We ran r2SCAN ΔSCF on r2SCAN+rVV10 geometries on an O atom (in C5MoO5; bonded to C; one of 5 alike) of reacted Mo(CO)6 (split into C5MoO5 (on Ni and Si) and CO (on Ni)) on bare NiSi (010) substrate (Pnma axes, b < a, c) (coverage 0.89 per nm²) (remark: not checked against measurements; the thin slab distorts; the surface is metastable, as it has a lower form; other products may be lower) and found that its initial-state part of the O 1s shift (relative to O bonded to C in gaseous hexacarbonylmolybdenum, after adding the adsorbate-free surface's work function) is -0.11 eV.
We ran r2SCAN ΔSCF on r2SCAN+rVV10 geometries on an O atom (in CO; bonded to C) of reacted Mo(CO)6 (split into C5MoO5 (on Si) and CO (on Si)) on clean Si(100)-p(2×2) with buckled dimers (coverage 0.85 per nm²) (remark: not checked against measurements; other products may be lower) and found that its initial-state part of the O 1s shift (relative to O bonded to C in gaseous hexacarbonylmolybdenum) is 1.30 eV.
When a surface O atom (bonded to O and 3 Hf; 1.4 Å below the adsorbate-free surface's top heavy atom) beside reacted F2 (split into 2 × F (on Hf)) on hydroxylated m-HfO2(-111) with terminal and bridging OH coverages of 2.3 and 2.3 nm⁻² (coverage 0.76 per nm²) is calculated with r2SCAN ΔSCF on r2SCAN+rVV10 geometries (remark: its lab check passed, but had no case like this; other products may be lower), the initial-state term of ΔEB(O 1s) relative to the substrate line is 2.30 eV.
We ran r2SCAN ΔSCF on r2SCAN+rVV10 geometries on an O atom (in C2H6AlO3; bonded to 2 O) of the adsorbed product of the step O-AlMe2* + O3 → O-AlMe(CH2-OOOH)* (earlier: AlMe3 monomer binds at O-H and loses Me as CH4) on hydroxylated α-Al2O3(0001) surface with 15.3 bridging OH groups per nm² (coverage 0.73 per nm²) (remark: its lab check passed, but had no case like this; the product may have lower forms) and found that its initial-state term of ΔEB(O 1s) relative to the substrate line is 4.37 eV.